Calculated properties

When Cs4RbF5 in C2/m is calculated with PBEsol, the formation energy is -2.95 eV/atom.
We ran PBE on Pb8SeTe7 in C2/m (+1.6% uniaxial strain along [010]) and found that its electron effective mass is 0.14 m_e.